Simulation summary

Formula & Space group & Case & Method & Remark & net spin magnetisation per cell [μ_B] & Maximum site-projected spin moment [μ_B] \\
\hline
Rb2PtBr2I4 & I4/mmm, #139 & Se_Br defect, sublattice concentration 1/8 & HSE06 & - & 1 & 0.524 \\
TaO2F & Imma, #74 & neutral V_Ta defect, simulation box of 32 atoms & LDA & doubtful: the moment doesn't fit the electron count, so bands are partly filled on this k-mesh & 2.627 & 0.571 \\
V5S8 & C2/m, #12 & Co_V defect (site 1 of 3), sublattice concentration 1/10 & r2SCAN & - & 16 & 1.915 \\
Pd2NiZn & Fm-3m, #225 & - & r2SCAN & - & 7.065 & 0.829 \\
ZnS & P3m1, #156 & As_Zn defect (site 1 of 8), sublattice concentration 1/24 & PBEsol & - & 1 & 0.317 \\
MgZn6O7 & Cm, #8 & Ag_Zn defect (site 3 of 6), sublattice concentration 1/18 & optPBE-vdW & - & 0.999 & 0.255 \\
stannite Cu2HgGeS4 & I-42m & Ni substituting for Hg, 1 in 4 & r2SCAN & doubtful: the moment doesn't fit the electron count, so bands are partly filled on this k-mesh & 1.538 & 1.069 \\
BaRhBiO6 & P312, #149 & neutral V_O defect, simulation box of 27 atoms & vdW-DF2 & - & 4 & 0.806 \\